formula, symmetry, case, functional, result
WPt5, No. 123, -, OFR2, average DOS within approximately ±0.2 eV of the Fermi level 1.188 states/eV per atom
Hf5TaVC3, No. 156, under an applied pressure of 3 GPa, GGA-PBEsol, calculated band gap Eg 0.00 eV
rhombohedral BiAlO3, No. 161, +2.4% strain applied along the [11-20] axis, HSE, average volume per atom 11.2 Å3/atom
Hf2Ti2In2AlGa, No. 25, -, GGA-PBEsol, average DOS within approximately ±0.4 eV of the Fermi level 0.735 states/eV per atom
VMo2Mn6Si3, C2/m, -, GGA-PBEsol, lowest q = 0 optical phonon frequency ν_opt (minus sign if imaginary) 161.5 cm-1
V8CrMo, C2/m, -, GGA-PBEsol, bulk modulus K 213 GPa
AgSc2AsSe2, No. 119, -, WC, formation energy from the elements -0.92 eV/atom
C2N4O4Te3, No. 15, under an applied pressure of 1.5 GPa, r²SCAN+D3(BJ), average volume per atom 16.0 Å3/atom
Al2Se3, No. 33, -0.8% strain applied along the [100] axis, r²SCAN, longest center-to-vertex distance in the Se coordination polyhedron 3.247 Å; average lateral strain 0.125 %
RuCo2Pt4Ni, No. 10, -, PET-OMat-S (machine-learned potential), bulk modulus K 196 GPa
COSe, No. 160, -, SevenNet-l3i5+D3(BJ) (machine-learned potential), C11 2.60 GPa; C12 1.80 GPa; C13 1.84 GPa; C33 25.79 GPa; C44 0.07 GPa
ZrTiZnGa, I-4m2, "-3.6% biaxial strain in the (001) plane, other dimensions held", PET-OMat-S (machine-learned potential), energy relative to the unstrained structure 33.73 meV atom⁻¹; mean biaxial stress (tension positive) -9.393 GPa
Cs2KRuC6N6, Fm-3m, -, GGA-PBEsol, formation energy from the elements -0.06 eV/atom
MgCd5S3Te3, No. 156, -, r²SCAN, harmonic average of the effective mass of holes over crystal directions 0.317 m_0
UAgAl, P63/mmc, -, SCAN+rVV10, average volume per atom 19.0 Å3/atom
LaRuC2, Cmcm, +4.5% shear strain between [001] and [100], LAK, average DOS within approximately ±0.2 eV of the Fermi level 0.461 states/eV per atom